{"formula": "Ca2HgSe3", "sg": "Cc", "case": "bands: r2scan, direction: fastest, kelvin: 300, field: 100, length: 50", "xc": "Monte Carlo on r2SCAN's valleys", "maximum drift velocity of electrons [10⁷ cm/s]": 0.93, "field at which electrons reach 90% of their maximum velocity [kV/cm]": 94, "drift velocity of electrons at 100 kV/cm [10⁷ cm/s]": 0.87, "mean energy of electrons at 100 kV/cm [eV]": 0.126, "mean velocity of electrons over their first 50 nm at 100 kV/cm [10⁷ cm/s]": 0.861, "electron mobility along the field by Monte Carlo [cm²/(V s)]": 110}
{"formula": "Al₂V₄O₉", "sg": "P-3c1", "xc": "r2SCAN", "remark": "the magnetic order is undecided", "largest atomic moment [μB]": 1.48, "magnetisation [T]": 0.00}
{"formula": "Y5Ga2O2", "sg": "Imma", "xc": "r2SCAN", "density [g/cm³]": 5.15, "energy above competing phases [meV/atom]": 111, "cohesive energy [eV/atom]": 5.24, "states at Fermi level [per eV per atom]": 0.42}
{"formula": "W₂Al₃Ge", "sg": "P1", "xc": "r2SCAN", "spin polarisation of the current, negative for the minority spin [%]": 0.00, "lowest plasma frequency of any direction [eV]": 2.31, "highest plasma frequency of any direction [eV]": 2.70, "resistivity times mean free path [10⁻¹⁶ Ω m²]": 35.9, "resistivity times mean free path, along the best axis [10⁻¹⁶ Ω m²]": 28.4, "resistivity times mean free path, along the worst axis [10⁻¹⁶ Ω m²]": 42.8}
{"formula": "Mn₃Fe(111) surface", "sg": "P4/mmm", "xc": "r2SCAN", "surface energy [J/m²]": 1.9}
{"formula": "Nb₈In", "sg": "I4/mmm", "xc": "r2SCAN", "energy of formation [eV per atom]": 0.0}
{"formula": "Ge2TeSe", "sg": "Pm", "xc": "r2SCAN+rVV10", "theoretical band gap [eV]": 0.0}
{"formula": "AgCuCdSiSe4", "sg": "I-4", "xc": "derived from AMSET without the carriers' screening of phonons (r2SCAN's bands fitted to HSE06's, with spin-orbit coupling), and from the phonons' Boltzmann equation (r2SCAN)", "peak figure of merit with electrons at 600 K for the lattice scaled from 300 K": 0.429}
{"formula": "BaAlGe", "sg": "P-6m2", "xc": "r2SCAN", "density [g/cm³]": 4.61, "energy above competing phases [meV/atom]": -23, "cohesive energy [eV/atom]": 3.74, "states at Fermi level [per eV per atom]": 0.46}
{"formula": "TiIrGe(101) surface", "sg": "Pnma", "xc": "r2SCAN", "surface energy [J/m²]": 1.9}
{"formula": "α-PbO2-type MgH₂", "xc": "r2SCAN", "net moment [μB per atom]": 0.0}
{"formula": "InAlS3", "sg": "P61", "xc": "r2SCAN+rVV10", "shear modulus [GPa]": 20, "Young's modulus [GPa]": 50}
{"formula": "SmCoO₃ perovskite", "xc": "r2SCAN", "shear modulus [GPa]": 102, "Young's modulus [GPa]": 262}
{"formula": "NaNb3O8", "sg": "P21/c", "xc": "DD-r2SCANH with spin-orbit coupling", "theoretical band gap [eV]": 5.3}
{"formula": "Ag₂HgGeTe₃S", "sg": "Cm", "xc": "r2SCAN's bands fitted to HSE06's (with spin-orbit coupling)", "band gap of the bands used, in HSE06 with spin-orbit coupling [eV]": 0.64}
{"formula": "NiNb3Se6", "sg": "P6322", "xc": "Meep, on r2SCAN", "wire-grid extinction ratio at 365 nm [dB]": 22.6, "wire-grid transmittance at 365 nm [%]": 68}
{"formula": "Na₂LiBe₂F₇", "sg": "P-42₁m", "xc": "r2SCAN+rVV10", "net moment [μB per atom]": 0.0}
{"formula": "CaB2O4", "sg": "Pbcn", "xc": "r2SCANh", "static permittivity": 7}
{"formula": "double perovskite LiBa₂ReO₆", "xc": "a learned potential, quasi-harmonic to first order, on a structure that the potential relaxed and DFT didn't", "thermal expansion along c at 300 K by a learned potential [10⁻⁶/K]": 16.9}
{"formula": "TaMo₄", "sg": "I4/m", "xc": "r2SCAN", "volume [Å³ per atom]": 16}
{"formula": "Mg2ZnP2", "sg": "P3m1", "xc": "r2SCAN+rVV10", "net moment [μB per atom]": 0.0}
{"formula": "Sr₁₂Mn₆O₂₃", "sg": "P-1", "xc": "r2SCAN+U", "remark": "without scattering by spins", "lattice thermal conductivity along a at 300 K by the Boltzmann equation in r2SCAN+U [W/(m K)]": 6.39, "lattice thermal conductivity along b at 300 K by the Boltzmann equation in r2SCAN+U [W/(m K)]": 5.78, "lattice thermal conductivity along c at 300 K by the Boltzmann equation in r2SCAN+U [W/(m K)]": 5.65, "lattice thermal conductivity in its best direction at 300 K by the Boltzmann equation in r2SCAN+U [W/(m K)]": 6.60, "mean lattice thermal conductivity with one isotope of each element at 300 K by the Boltzmann equation in r2SCAN+U [W/(m K)]": 5.85}
{"formula": "Ti3MoB4", "sg": "Pm", "case": "(101) surface", "xc": "r2SCAN", "surface energy [J/m²]": 3.3}
{"formula": "LiMn₂Al₈", "sg": "P2₁/c", "xc": "r2SCAN", "net moment [μB per atom]": 0.0}
{"formula": "Ta₂VO₆", "sg": "P4₂/mnm", "xc": "r2SCAN+U with independent particles and r2SCAN+U's gap", "electronic permittivity by independent particles": 6.84, "absorption coefficient at 589 nm [per μm]": 22.98, "limiting solar efficiency of a film 30 nm thick [%]": 10.2}
{"formula": "Ca₂TmTaO₆", "sg": "Imm2", "xc": "HSE06 with independent particles, at long wavelengths", "long-wave birefringence by independent particles on HSE06's bands": 0.009, "long-wave refractive index by independent particles on HSE06's bands": 1.88}
{"formula": "Cs₂MnCl₄", "sg": "I4/mmm", "xc": "r2SCAN+U+rVV10", "largest atomic moment [μB]": 4.47, "magnetisation [T]": 0.00, "lead of parallel spins over the best other order [meV per magnetic atom]": -27, "lab value": "ordered moment = 4.9 μB (α (low-temperature, K2NiF4 type), for Mn, 4.2 K, neutron diffraction)"}
{"formula": "Zr₂AlN", "sg": "Cmcm", "xc": "r2SCAN", "net moment [μB per atom]": 0.0}
{"formula": "La3YO6", "sg": "Ia-3", "xc": "r2SCAN", "lattice thermal conductivity in its best direction at 300 K by the Boltzmann equation in r2SCAN [W/(m K)]": 6.42}
{"formula": "Sc₈HfN₆", "sg": "R-3", "xc": "phonons alone in r2SCAN, at 300 K", "mean free path of electrons at 300 K in r2SCAN [nm]": 8.6}
{"formula": "CaMn₄Al₈", "sg": "I4/mmm", "xc": "r2SCAN", "density [g/cm³]": 3.81, "energy above competing phases [meV/atom]": 17, "cohesive energy [eV/atom]": 3.66, "states at Fermi level [per eV per atom]": 0.44}
{"formula": "Pt2Cu", "sg": "P-3m1", "xc": "r2SCAN", "shear modulus [GPa]": 75, "Young's modulus [GPa]": 204}